First-principles data

Calculations on a (100)-oriented RhAu3Cu4 surface [C2/m] (slab thickness = 8.0 Å) with N12 (remark: doubtful) yield an electronic density of states near the Fermi level (within about 0.2 eV) of 0.454 states/eV per atom.
Calculations on a (110)-oriented SrLa2 surface [I4/mmm] (slab thickness = 13.2 Å) with r2SCAN meta-GGA (remark: doubtful) yield an electronic density of states near the Fermi level (within about 0.2 eV) of 1.395 states/eV per atom.
With HISS, we obtain for a 2D form of AgBrCl [Cm] (2L) an electronic density of states near the Fermi level (within about 0.2 eV) of 0.593 states/eV per atom.
With HSEsol, we obtain for a (110)-oriented film of Ti2NbSb (about 10 Å thick, orientation given in the ordered crystal's axes, with phosphorus in place of the outermost antimony) an electronic density of states near the Fermi level (within about 0.2 eV) of 0.611 states/eV per atom.